Simulation summary

Formula  System  Functional  Remark  Result
gaseous LaH(OiPr)  name: hydrido(isopropoxo)lanthanum  ωB97M-V//ωB97X-D3(BJ)  not checked against measurements  adiabatic ionization energy (AIE) 5.00 eV
gaseous TeH(NEt2)  name: (diethylamido)hydridotellurium  CCSD(T)//ωB97X-D3(BJ)  not checked against measurements; the ion is at best metastable  adiabatic ionization energy (AIE) 7.33 eV
gaseous Cr(CO)4(NCMe)  name: (acetonitrile)tetracarbonylchromium  B2GP-PLYP-D3(BJ)//ωB97X-D3(BJ)  not checked against measurements; the double hybrid and the other functionals disagree; a ground state's spin is unsure; spin-contaminated; this method's vertical and adiabatic electronic energies are in an impossible order, so at least one is poor  adiabatic ionization energy (AIE) 8.17 eV
gaseous Ti(OMe)2(OSiMe3)  name: dimethoxo(trimethylsiloxo)titanium  ωB97M-V//ωB97X-D3(BJ)  not checked against measurements  adiabatic ionization energy (AIE) 6.71 eV
gaseous SbH2(NHtBu)  name: (tert-butylamido)dihydridoantimony  PBE0-D3(BJ)//ωB97X-D3(BJ)  not checked against measurements; the ion is at best metastable  adiabatic ionization energy (AIE) 7.61 eV; AEA -0.22 eV; vertical detachment energy (VDE) of the anion 0.95 eV